DFT results

When Al4 As1 P1 Sb2 (P1) is calculated with DFT-PBE, the crystallographic density D_x is 3.659 g/cm³, the average distance from each atom to its closest neighbor is 2.493 Å, the length of lattice vector a is 7.245 Å, the length of lattice vector b is 8.379 Å, the lattice parameter c is 8.380 Å and the mean distance between the aluminum site and the 4 closest atoms is 2.568 Å.

When Cd4 O8 Si1 Sn1 (P2/m) is calculated with DFT-PBE, the crystallographic density D_x is 7.023 g/cm³, the average distance from each atom to its closest neighbor is 2.057 Å, the length of lattice vector a is 5.579 Å, the length of lattice vector b is 3.102 Å, the lattice parameter c is 9.903 Å and the interaxial angle β in the conventional cell is 92.22 °.